At the DFT-PBEsol level, Ba2GeS3 (C2/c) shows a lowest optical phonon at the zone centre (negative if imaginary) of -91.91 cm⁻¹, an onset of strong absorption (10 per μm) of 2.597 eV, a reflectance at 589 nm of 27.12 %, a refractive index at 589 nm of 3.174, an extinction coefficient at 589 nm of 0.002 and an extinction coefficient at 193 nm of 1.594.
At the PET-OMat-S (machine-learned potential) level, IrCoZnGa (F-43m) shows a lowest optical phonon at the zone centre (negative if imaginary) of 155.6 cm⁻¹.
According to DFT-PBEsol, Ba3NbFe2S9 (P-3m1) has a lowest optical phonon at the zone centre (negative if imaginary) of 38.76 cm⁻¹.
According to DFT-PBEsol, UBi2O6 (P-3m1) (+0.5% (0001) biaxial strain) has a lowest optical phonon at the zone centre (negative if imaginary) of 65.35 cm⁻¹, a mean electronic relative permittivity of 7.822, a long-wavelength refractive index (mean over directions) of 2.797 and a birefringence (extraordinary less ordinary index) of -0.034.
According to DFT-PBEsol, WTa5Ag2 (P-4m2) has a lowest optical phonon at the zone centre (negative if imaginary) of 56.12 cm⁻¹.
According to PET-OMat-S (machine-learned potential), Gd2MoO6 (I-42m) has a lowest optical phonon at the zone centre (negative if imaginary) of 70.24 cm⁻¹.
At the SevenNet-0 (machine-learned potential) level, La5Si2O12 (C2/m) shows a lowest optical phonon at the zone centre (negative if imaginary) of -135.8 cm⁻¹.
At the EAM (force field) level, cubic Laves phase ZrCo2 (+1.5% (001) biaxial strain) shows a lowest optical phonon at the zone centre (negative if imaginary) of 94.17 cm⁻¹.
According to DFT-PBEsol, Hf3VNi4 (P4/mmm) has a lowest optical phonon at the zone centre (negative if imaginary) of 50.27 cm⁻¹.
At the PET-OMat-S (machine-learned potential) level, Zr3Rh2PdAl3 (P-62m) shows a lowest optical phonon at the zone centre (negative if imaginary) of 103.2 cm⁻¹.
According to DFT-PBEsol, Pd5Ga (Pmmn) has a lowest optical phonon at the zone centre (negative if imaginary) of 26.78 cm⁻¹.
At the MACE-MPA-0 (machine-learned potential) level, RhCo3Ag3Pt (P-4m2) shows a lowest optical phonon at the zone centre (negative if imaginary) of 80.55 cm⁻¹.
At the MACE-MPA-0+D3(BJ) (machine-learned potential) level, BiSbO4 (Cmc2_1) shows a lowest optical phonon at the zone centre (negative if imaginary) of 62.04 cm⁻¹.
According to PET-MAD-S 1.6 (machine-learned potential), RbAg3Br6 (Cmmm) has a lowest optical phonon at the zone centre (negative if imaginary) of -36.55 cm⁻¹.
At the rVV10 level, ZrFeC2 (P4/nmm) shows a lowest optical phonon at the zone centre (negative if imaginary) of 113.0 cm⁻¹.
At the DFT (r2SCAN) level, CrMnPt4Al2 (P4/mmm) (remark: not the ground state) shows a lowest optical phonon at the zone centre (negative if imaginary) of 77.14 cm⁻¹.
At the HISS level, UAu2 (P6/mmm) (remark: not the ground state; doubtful: it relaxed to a cell whose proportions differ from the given one's by over 8%) shows a lowest optical phonon at the zone centre (negative if imaginary) of 72.24 cm⁻¹.
According to DFT (r2SCAN), BaGe5 (P6/mmm) has a lowest optical phonon at the zone centre (negative if imaginary) of 39.34 cm⁻¹.
According to DFT (r2SCAN), V3NbRu2 (P4/mmm) has a lowest optical phonon at the zone centre (negative if imaginary) of 75.34 cm⁻¹.
At the DFT (r2SCAN) level, PuIr3B2 (P6/mmm) (biaxially strained by +2.4% in the (0001) plane, cell otherwise fixed) (remark: doubtful) shows a lowest optical phonon at the zone centre (negative if imaginary) of 73.86 cm⁻¹.
According to PET-OMat-S (machine-learned potential), InBSbAs (Pmm2) has a lowest optical phonon at the zone centre (negative if imaginary) of 22.56 cm⁻¹.
According to SevenNet-l3i5 (machine-learned potential), Cu2ZnGeSe3Te (Cm) has a lowest optical phonon at the zone centre (negative if imaginary) of 55.04 cm⁻¹.
According to PET-OMat-S (machine-learned potential), SrMg2Pt (Cmcm) has a lowest optical phonon at the zone centre (negative if imaginary) of 52.45 cm⁻¹.
According to PET-OMAD-S (machine-learned potential), Mg2LuWO6 (C2/m) has a lowest optical phonon at the zone centre (negative if imaginary) of -49.37 cm⁻¹.